Calculated properties

According to r2SCAN+D3(BJ), Al incorporated on the Cd sublattice (next to 3 S and 1 Se) in Cd2Zn4S5Se in Pm (1 out of 4) has a substitution energy of 0.8 eV.